Computed values

BaLaCuO2(BO3) in P4bm, #100, (100) facet, outermost layer half a plane of O, subsurface O by DFT (r2SCAN) => surface energy 1.1 J/m²
monoclinic hafnium(IV) oxide in P2_1/c, #14, aluminum–sulfur complex (AlHf–SO) by hybrid DFT (HSE06) (remark: Al_Hf–S_O(+7) has rearranged away from the named sites; the host may rearrange around Al_Hf–S_O(+7); Al_Hf–S_O(+7) may not be converged; a level of Al_Hf–S_O may be missing; shallow levels aren't counted) => highest stable charge 7 e